CoAl (Pm-3m), Ar trapped at a vacancy of Al, Ar next to 8 Co and 6 Al by r2SCAN (remark: run without spin, though r2SCAN would give the crystal moments) => shortest Ar-Co distance 2.55 Å, shortest Ar-Al distance 2.87 Å, distance of Ar from the nearest ideal Al site (a vacated one) 0.00 Å